DFT results

Formula & Symmetry & Functional & Ba 5p orbital occupancy per atom & E$_{F}$-referenced center of mass of the occupied Ba 5p partial DOS [eV] & Ag 4d orbital occupancy per atom & E$_{F}$-referenced center of mass of the occupied Ag 4d partial DOS [eV] & Au 5d orbital occupancy per atom & E$_{F}$-referenced center of mass of the occupied Au 5d partial DOS [eV] \\
\hline
Ba8Ag2Au3 & Cmmm & r²SCAN & 6.0 & -14.61 & 9.9 & -5.06 & 9.8 & -4.65 \\